DFT results

With HSE06, we obtain for the point defect O_i in monoclinic zirconia (charge -1, spin 1/2, about C1 symmetry, nucleus: Zr with 8 O at 2.08 to 2.33 Å, 2.11 Å from the atom with the most spin) (remark: this charge is never the stable one; the isotropic part lacks core polarization) a Zr-91 spin-dipolar hyperfine constant A_dip (A∥ = A_iso + 2A_dip) of 0.37 MHz.